Calculated properties

α-Al2O3 in R-3c, Si on Al's site next to a vacancy of Al, charge -2, C3 symmetry
functional: DFT-r2SCAN
mean distance from Si to 3 O neighbours (for the defect's Si): 1.772 Å
net spin moment: 0 μB

tetragonal (P4mm) BaTiO3(001) sandwiched between RuO2-terminated SrRuO3(001) electrodes under short-circuit conditions, 25 cation planes thick, ending in BaO, cubic perovskite SrRuO3 strained to fit the film, abrupt single-domain model, planes counted from the interface that the polarization points away from
functional: r²SCAN+rVV10
remark: not checked against measurements
density of states at the Fermi level in cation plane 7: 6.4e-07 per eV per cation
density of states at the Fermi level in cation plane 8: 1.9e-06 per eV per cation
density of states at the Fermi level in cation plane 9: 3e-08 per eV per cation
density of states at the Fermi level in cation plane 10: 1.1e-07 per eV per cation
density of states at the Fermi level in cation plane 11: 2.4e-09 per eV per cation
density of states at the Fermi level in cation plane 12: 1.5e-08 per eV per cation

4H-SiC, Mn dopant on a Si site (Mn_{Si}), 4H polytype, charge -2, spin 5/2, on the hexagonal site of Si, about C3v symmetry, nucleus: Si with 4 C at 1.82 to 1.90 Å, 3.08 Å from the atom with the most spin, mean of 3 alike
functional: DD-PBE0 on HSE06 geometries
remark: the isotropic part lacks core polarization
isotropic ²⁹Si hyperfine coupling a: -5.12 MHz
axial ²⁹Si hyperfine coupling b (A∥ = a + 2b): -0.47 MHz

amorphous Ga-Zn oxide (Ga:Zn = 1:5), H atom (of a hydroxyl; nearest O at 0.968 and 2.31 Å; its O has Zn at 2.02 Å (which has 4 O), Zn at 2.11 Å (5 O), Zn at 2.12 Å (4 O)) at interstitial H (charge +1; as a hydroxyl; nearest metals Zn at 2.3 Å, Zn at 2.4 Å, Zn at 2.5 Å, Zn at 2.7 Å and Zn at 2.7 Å)
functional: LAK on r²SCAN geometries
remark: such values missed their lab check, which had only other elements; a learned potential made the glass; includes a lasting rearrangement of the glass
quadrupole coupling C_Q of ²H: 0.295 MHz
field-gradient asymmetry η: 0.02

the gas-phase reaction WO2Cl2 + H2 → WO2HCl + HCl
functional: transition-state theory on PBE0-D3(BJ)
remark: not checked against measurements
log10 of the rate per molecule in s⁻¹ under 100 Pa of the co-reactant (200 °C): -11.0
log10 of the rate per molecule in s⁻¹ under 100 Pa of the co-reactant (300 °C): -8.4
log10 of the rate per molecule in s⁻¹ under 100 Pa of the co-reactant (400 °C): -6.5

elementary step Al(N(CH3)2)3F* → Al(N(CH3)2)2F* + N(CH3)2* over the Al–Ir-terminated (110) surface of IrAl
functional: harmonic transition-state theory on RPBE//rev-vdW-DF2
log10 of the forward rate constant in s⁻¹ (200 °C): 10.8
log10 of the forward rate constant in s⁻¹ (300 °C): 11.2
log10 of the forward rate constant in s⁻¹ (400 °C): 11.5
log10 of the backward rate constant in s⁻¹ (300 °C, per site at unit coverages): 2.7

ZrO2 in P42/nmc, interstitial H, with the pure elements as reservoirs
functional: r²SCAN with HSE06 band edges
remark: not checked against measurements
formation energy with Fermi level in mid gap: 0.48 eV
most stable charge with Fermi level in mid gap: 1 e

ordered Hf0.5Zr0.5O2 in Pc, #7, N–vacancy defect pair (N_{O}–V_{O}), polar orthorhombic phase, Hf and Zr in alternate (001) planes, charge -1, on the O site with 2 Hf at 2.12 to 2.24 Å and 2 Zr at 2.15 to 2.26 Å and the O site with 2 Hf at 2.13 to 2.25 Å and 2 Zr at 2.13 to 2.26 Å, atom: O with 2 Zr at 2.10 to 2.15 Å and 1 Hf at 2.12 Å, 4.3 Å from the defect
functional: HSE06 ΔSCF on r²SCAN geometries
remark: such values missed their lab check
core-level O 1s binding-energy shift (relative to the same site in the perfect crystal): -0.31 eV
core-level O 1s binding-energy shift (relative to the mean over O's sites in the perfect crystal): -0.55 eV

oxidation of the Si-Si bond in the SiGe cluster model SiH2(OH)-Si(GeH3)3 by aqueous H2O2, 3 further explicit waters, etchant at 1 mol/L, a second alternative to the lowest path found, multistep oxidation
functional: LC-ωPBE-D3(BJ)/SMD//B3LYP-D4
remark: this method missed its lab check
Gibbs energy barrier at 25 °C (largest rise from the reactants or any minimum reached first): 119.1 kJ/mol

the gas-phase reaction Ru(dmp)3 → Ru(dmp)2 + dmp, dmp: 3-dimethylaminopropyl
functional: ωB97M-V//PBE0-D3(BJ)
remark: not checked against measurements
bond dissociation enthalpy at 298 K: 205.6 kJ/mol
Gibbs energy of reaction at 298 K and 1 bar: 138 kJ/mol
Gibbs energy of reaction at 500 K and 1 bar: 92 kJ/mol
Gibbs energy of reaction at 700 K and 1 bar: 46 kJ/mol

otherwise clean GaN(11-20), reaction C2H5* + H* → C2H6(g) (recombinative desorption) at two bonded surface atoms (Ga-C2H5 and N-H), 1.14 nm² cell
functional: RPBE//r²SCAN+rVV10
remark: r2SCAN+rVV10 missed its lab check on barriers
activation barrier: 1.97 eV
reverse barrier (from the adsorbed products): 1.53 eV

the gas-phase dissociation Pt(C2H4)(CO)3 → Pt(C2H4)(CO)2 + CO
functional: ωB97M-V//ωB97X-D3(BJ)
remark: not checked against measurements
bond dissociation energy at 0 K: 0.13 eV

TiN(001)/amorphous Al2O3/TiN(001) with an excess of 5.2 O atoms nm⁻², O atom (bonded to 2 Al at 1.78 to 1.80 Å and 1 Ti at 2.03 Å; 3.0 Å from the defect's centre; 2.1 Å into the amorphous Al2O3 from the electrode's outer plane) at an N vacancy (in the electrode's outer plane) in a stack
functional: LAK ΔSCF on r²SCAN geometries
remark: atoms' shifts narrowly missed their lab check; one small model of the interface; the stack has a lower, rebuilt form; includes a wider rearrangement of the stack; atoms move off their sites; the oxide's binding energies are probably too high
core-level O 1s binding energy (from the Fermi level, calibrated to one measured line): 531.23 eV

calcium and silicon co-doped GaN, hexagonal BN-like polymorph with planarity enforced, 12.5% and 12.5% of cation sites respectively, stress-free, one quasi-random Ga36Ca6Si6N48 cell
functional: HSE06 on r²SCAN+rVV10 geometries
remark: this method missed its lab check
calculated band gap (counting any defect levels): 2.45 eV

Si–O bond cleavage in SiF3-OSiH3 (a cluster model of SiO2) by NH2O⁻ in aqueous solution, 3 further explicit waters, etchant at 1 mol/L, associative path
functional: DLPNO-CCSD(T)/CBS//B3LYP-D4 plus ωB97M-V/SMD solvation
remark: this method missed its lab check
Gibbs energy of the reactant complex relative to the separated reactants (25 °C): 49.4 kJ/mol
Gibbs energy of the first intermediate relative to the separated reactants (adduct, 25 °C): -40.2 kJ/mol
Gibbs energy of the second transition state relative to the separated reactants (Si-O forms and H transfer, 25 °C): -17.7 kJ/mol
Gibbs energy of the second intermediate relative to the separated reactants (adduct, 25 °C): -78.4 kJ/mol
Gibbs energy of the third transition state relative to the separated reactants (Si-N breaks, 25 °C): -50.0 kJ/mol
Gibbs energy of the third intermediate relative to the separated reactants (adduct, 25 °C): -79.7 kJ/mol

amorphous SiO2 on β-Ga2O3(-201), O atom (bonded to 1 Si at 1.60 Å and 1 Ga at 1.82 Å with an angle of 142°; 1.5 Å into the amorphous SiO2 from the interface) in a stack
functional: HSE06 ΔSCF
remark: atoms' shifts narrowly missed their lab check; one small model of the interface; includes this model's interface dipole
core-level O 1s binding-energy shift (relative to the mean line inside the β-Ga2O3): -0.04 eV

amorphous mixed oxide of indium, gallium and zinc in the atomic proportions 4:2:3, In atom (bonded to 5 O; 3.96 Å from the defect) at an O vacancy (charge 0; the missing O was bonded to 1 In, 1 Ga and 1 Zn; nearest metals Ga at 1.6 Å, Zn at 1.7 Å, In at 2.3 Å, In at 3.0 Å and Zn at 3.1 Å)
functional: DFT-r2SCAN
remark: not checked against measurements; a learned potential made the glass; with the core hole its sign may differ
initial-state In 1s binding-energy shift (relative to its element's mean in the defect-free film): -0.32 eV
initial-state In 1s binding-energy shift (relative to the same atom without the defect): 0.14 eV

ZnInGaO4 in R3m, #160, Ge dopant on a Zn site (Ge_{Zn}), ordered model, charge +2, no free-carrier scattering, averaged over directions
functional: r²SCAN + T-matrix and Boltzmann transport
remark: this method missed its lab check on dopants that give free carriers; the defect's scattering is probably a little low; the real, disordered material conducts heat much less well
threshold defect concentration (lowering the lattice thermal conductivity at 300 K by 10%): 5.5e+19 cm⁻³

bare Ru(0001), Si atom (in C6H14NSi; bonded to N, and to 3 Ru of the surface) of reacted SiH3(NiPr2) (split into C6H14NSi (on Ru) and 3 × H (on Ru)), coverage 0.99 per nm²
functional: r²SCAN+rVV10
remark: other products may be lower
bond length Si-N: 1.69 Å
shortest bond length Si-Ru (to the surface): 2.31 Å
longest bond length Si-Ru (to the surface): 2.38 Å
height above the adsorbate-free surface's top heavy atom: 1.8 Å

Si(100)(2×1)-H, one H atop each dimer atom, etch step (*Si)2(*SiH)SiH + HF(g) → (*Si)2SiHF + *SiH2 (HF breaking the Si-Si dimer bond), 1.18 nm² cell
functional: RPBE//r²SCAN+rVV10
remark: not checked against measurements
adsorption energy before reaction (negative if bound): 0.04 eV
reaction energy (from the separated reactants to the product): -0.75 eV

regular network Si-O bond near the interface of a-SiO2 with an a-HfO2 overlayer, 1.3 Å into the amorphous SiO2 from interface 1, total charge 0, reaction: Si-O + a free H atom → Si• + H-O
functional: LC-ωPBE
remark: one path at one site in one model; the bonds that change differ from those named; the path may cross electronic states; an end point may not be fully relaxed; more than one step, with one saddle converged; not checked against measurements
forward barrier: 2.21 eV

pair of neutral Ru and In atoms in vacuum, lowest electronic state found, spin-unrestricted
functional: scalar-relativistic Hartree-Fock
remark: unlike r2SCAN's
net number of unpaired spins (1.5 Å apart): 3
net number of unpaired spins (1.6 Å apart): 3

HfBe5 in P6/mmm, #191, r2SCAN structure
functional: DFT-HSE06
ballistic conductance per area (across the (0001) plane): 0.345 ×10¹⁵ S/m²
ballistic conductance per area (across the (10-10) plane): 0.430 ×10¹⁵ S/m²
ballistic conductance per area (across the (11-20) plane): 0.427 ×10¹⁵ S/m²
ballistic conductance per area (across the (10-11) plane): 0.398 ×10¹⁵ S/m²

PtAl2(100) surface in Fm-3m, #225, fluorite-type structure, 17.7 Å slab, relaxed in the 1×1 cell, cut between atomic planes 1.47 Å apart, with Pt outermost on one side and Al on the other, on the side cut with Al outermost, for the Pt atom 1.29 Å below the outermost atom
functional: DFT-r2SCAN
outward displacement from the bulk site: 0.11 Å
lateral displacement from the bulk site: 0.00 Å
Bader charge: -4.42 e
shortest Pt-Al distance: 2.451 Å